First-principles data

PET-OMAD-S (machine-learned potential) run on Ga3Al2As5 (space group R3m) finished: formation energy per atom = -0.36 eV/atom
LDA run on In4AlGaAs6 (space group Cm) (remark: doubtful: it includes the strain energy of another functional's geometry) finished: formation energy per atom = -0.26 eV/atom